Simulation summary

[HSE06] Ca2Zr3O8 (C2/m): high-frequency dielectric constant = 3.52, refractive index (RI) = 1.88, optical anisotropy Δn = 0.192, below-gap reflectance = 0.093, optical polarizability = 20.3 Å³ per formula unit
[HSE06] Al2AsP (P-4m2): high-frequency dielectric constant = 7.68, refractive index (RI) = 2.77, optical anisotropy Δn = 0.003, below-gap reflectance = 0.221, optical polarizability = 14.3 Å³ per formula unit